First-principles data

## Cs₂Pb₂ICl₅ (space group Amm2, #38)
r2SCAN+rVV10 shifted to the HSE06 gap results
theoretical absorption onset energy minus bandgap: 0.05 eV
absorption threshold for vertical transitions at α = 10 μm⁻¹: 3.47 eV
direct absorption coefficient at 589 nm: 0.00 per μm
limiting efficiency of a 0.5-micrometre-thick solar cell based on the direct absorption spectrum: 7.1 %

## TaNb2Rh5 (space group Pbam)
r²SCAN results
Drude plasma frequency: 3.33 eV
Fermi-surface rms average of vF: 2.86 ×10⁵ m/s
ρλ: 13.9 ×10⁻¹⁶ Ω m²
lowest plasma frequency ωp: 2.86 eV
maximum Drude plasma frequency: 3.83 eV
best-axis ρλ: 10.7 ×10⁻¹⁶ Ω m²